Simulation summary

| compound | system | theory | remark | result |
|---|---|---|---|---|
| gaseous TiCp(OH)3 | name: (cyclopentadienyl)trihydroxotitanium | ωB97X-D3(BJ) | - | distance from the Ti centre to the nearest ligand C atom 2.363 angstrom; center-to-ligand d$_{max}$(Ti–C) 2.372 angstrom; distance from the Ti centre to the nearest ligand O atom 1.813 angstrom; center-to-ligand d$_{max}$(Ti–O) 1.843 angstrom; min ∠(Cp–Ti–O) 111 degrees; max ∠(Cp–Ti–O) 117 degrees |
| gaseous TiCp(NH2) | name: amido(cyclopentadienyl)titanium | ωB97X-D3(BJ) | - | distance from the Ti centre to the nearest ligand C atom 2.326 angstrom; center-to-ligand d$_{max}$(Ti–C) 2.395 angstrom; internuclear separation R(Ti–N) 1.963 angstrom; cyclopentadienyl–titanium–nitrogen angle 176 degrees |
| gaseous Ti(C5Me5)(NH2)3 | - | PBE0-D3(BJ) | - | shortest Ti-C bond length (center to ligand) 2.371 angstrom; longest center-to-ligand Ti-C distance 2.387 angstrom; d(Ti-N), centre to ligand 1.909 angstrom; IAO charge on the central Ti 1.34 e; QTAIM charge on the central Ti 2.08 e |
| gaseous TiCpMe3 | - | PBE0-D3(BJ) | - | shortest Ti-C bond length (center to ligand) 2.082 angstrom; longest center-to-ligand Ti-C distance 2.377 angstrom; IAO charge on the central Ti 1.39 e; QTAIM charge on the central Ti 1.92 e |
| gaseous TiCp2(OMe)2 | - | PBE0-D3(BJ) | - | shortest Ti-C bond length (center to ligand) 2.417 angstrom; longest center-to-ligand Ti-C distance 2.430 angstrom; d(Ti-O), centre to ligand 1.861 angstrom; IAO charge on the central Ti 1.38 e; QTAIM charge on the central Ti 2.05 e |
| gaseous TiCpMe⁻ | quartet, anion of: (cyclopentadienyl)(methyl)titanium | ωB97X-D3(BJ) | a ground state's spin is unsure; more diffuse functions might bind the anion more | distance from the Ti centre to the nearest ligand C atom 2.244 angstrom; center-to-ligand d$_{max}$(Ti–C) 2.366 angstrom; θ(C-Ti-Cp) 180 degrees |
| gaseous TiCpCl2⁺ | singlet, cation of: dichloro(cyclopentadienyl)titanium | ωB97X-D3(BJ) | - | distance from the Ti centre to the nearest ligand C atom 2.274 angstrom; center-to-ligand d$_{max}$(Ti–C) 2.307 angstrom; distance from central Ti to ligand Cl 2.144 angstrom; ∠Cl–Ti–Cl 116 degrees; θ(Cl-Ti-Cp) 122 degrees |
| gaseous Ti(C5Me5)(OMe)3 | name: trimethoxo(pentamethylcyclopentadienyl)titanium | ωB97X-D3(BJ) | - | distance from the Ti centre to the nearest ligand C atom 2.335 angstrom; center-to-ligand d$_{max}$(Ti–C) 2.380 angstrom; distance from the Ti centre to the nearest ligand O atom 1.796 angstrom; center-to-ligand d$_{max}$(Ti–O) 1.846 angstrom; smallest C5Me5-Ti-O angle 110 degrees; largest C5Me5-Ti-O angle 119 degrees |
| gaseous TiCp(OMe)2 | name: (cyclopentadienyl)dimethoxotitanium | ωB97X-D3(BJ) | - | distance from the Ti centre to the nearest ligand C atom 2.342 angstrom; center-to-ligand d$_{max}$(Ti–C) 2.374 angstrom; distance from central Ti to ligand O 1.811 angstrom; min ∠(Cp–Ti–O) 121 degrees; max ∠(Cp–Ti–O) 124 degrees; ∠O–Ti–O 115 degrees |
| gaseous TiCpF3 | name: (cyclopentadienyl)trifluorotitanium | ωB97X-D3(BJ) | - | distance from the Ti centre to the nearest ligand C atom 2.339 angstrom; center-to-ligand d$_{max}$(Ti–C) 2.351 angstrom; distance from central Ti to ligand F 1.773 angstrom; min ∠(Cp–Ti–F) 114 degrees; max ∠(Cp–Ti–F) 115 degrees; ∠F–Ti–F 104 degrees |
| gaseous Ti(MeCp)Br3⁺ | doublet, cation of: tribromo(methylcyclopentadienyl)titanium | ωB97X-D3(BJ) | - | distance from the Ti centre to the nearest ligand C atom 2.397 angstrom; center-to-ligand d$_{max}$(Ti–C) 2.449 angstrom; distance from central Ti to ligand Br 2.299 angstrom; minimum Br-Ti-Br angle 104 degrees; largest Br–Ti–Br bond angle 107 degrees; smallest Br-Ti-MeCp angle 107 degrees |
| gaseous Ti(MeCp)H3 | - | PBE0-D3(BJ) | - | shortest Ti-C bond length (center to ligand) 2.317 angstrom; longest center-to-ligand Ti-C distance 2.334 angstrom; d(Ti-H), centre to ligand 1.713 angstrom; IAO charge on the central Ti 1.13 e; QTAIM charge on the central Ti 1.83 e |
| gaseous TiCp(OH) | name: (cyclopentadienyl)(hydroxo)titanium | ωB97X-D3(BJ) | - | distance from the Ti centre to the nearest ligand C atom 2.331 angstrom; center-to-ligand d$_{max}$(Ti–C) 2.396 angstrom; internuclear separation R(Ti–O) 1.840 angstrom; cyclopentadienyl–titanium–oxygen angle 179 degrees |
| gaseous Ti(MeCp)(NMe2)3 | - | PBE0-D3(BJ) | - | shortest Ti-C bond length (center to ligand) 2.405 angstrom; longest center-to-ligand Ti-C distance 2.428 angstrom; d(Ti-N), centre to ligand 1.922 angstrom; IAO charge on the central Ti 1.30 e; QTAIM charge on the central Ti 2.04 e |
| gaseous TiCp(OH)⁺ | doublet, cation of: (cyclopentadienyl)(hydroxo)titanium | ωB97X-D3(BJ) | - | distance from the Ti centre to the nearest ligand C atom 2.266 angstrom; center-to-ligand d$_{max}$(Ti–C) 2.340 angstrom; internuclear separation R(Ti–O) 1.763 angstrom; cyclopentadienyl–titanium–oxygen angle 173 degrees |
| gaseous TiCpCl3⁻ | doublet, anion of: trichloro(cyclopentadienyl)titanium | ωB97X-D3(BJ) | - | distance from the Ti centre to the nearest ligand C atom 2.327 angstrom; center-to-ligand d$_{max}$(Ti–C) 2.423 angstrom; distance from central Ti to ligand Cl 2.339 angstrom; minimum Cl-Ti-Cl angle 100 degrees; largest Cl–Ti–Cl bond angle 105 degrees; minimum Cl–Ti–Cp angle 112 degrees |
| gaseous Ti(allyl)Cl3 | - | PBE0-D3(BJ) | - | shortest Ti-C bond length (center to ligand) 2.168 angstrom; longest center-to-ligand Ti-C distance 2.451 angstrom; shortest Ti-Cl bond length (center to ligand) 2.199 angstrom; longest center-to-ligand Ti-Cl distance 2.211 angstrom; IAO charge on the central Ti 1.22 e; QTAIM charge on the central Ti 1.98 e |
| gaseous TiCpF2 | name: (cyclopentadienyl)difluorotitanium | ωB97X-D3(BJ) | - | distance from the Ti centre to the nearest ligand C atom 2.328 angstrom; center-to-ligand d$_{max}$(Ti–C) 2.364 angstrom; distance from central Ti to ligand F 1.801 angstrom; min ∠(Cp–Ti–F) 121 degrees; max ∠(Cp–Ti–F) 122 degrees; ∠F–Ti–F 117 degrees |